Calculated properties

Fe3Co4Al (P4/mmm) by r²SCAN -> μ_Co 1.70 μ_B, μ_Al -0.09 μ_B
ordered Sr0.5Ca0.5PdSn2 (Amm2) by r²SCAN -> V/N 24 Å³ per atom
CsRbGeO2Se (C2/m) by r²SCAN+rVV10 -> E_f -1.6 eV/atom
BaCrIO6 (P312) by r²SCAN -> maximum sphere-projected spin moment 2.37 μ_B